Calculated properties

tetragonal Li₂S (space group P4₂/mnm)
functional: PBEsol+D3(BJ)
mean electron mass: 0.47 m_e

orthorhombic MgSiO₃ (space group Ibam)
functional: PBE
mean electron mass: 0.50 m_e

rhombohedral Sc₂InGaO₆ (space group R3)
functional: revPBE
mean electron mass: 0.40 m_e

MgSnZn2O4 (space group P-42m), -1.6% uniaxial strain along [001]
functional: PBE
mean electron mass: 0.42 m_e